ZrNbGe2 [P-6m2], at 5 GPa by PBEsol+DMFT -> largest long-lived d-shell local moment in the paramagnetic state 0.121 μB, highest instantaneous on-site magnetic moment of the d electrons 1.745 μB, QP mass enhancement 1.074
MgHfPd2 [Fm-3m] by PBEsol+DMFT -> largest long-lived d-shell local moment in the paramagnetic state 0.015 μB, highest instantaneous on-site magnetic moment of the d electrons 0.717 μB, QP mass enhancement 1.008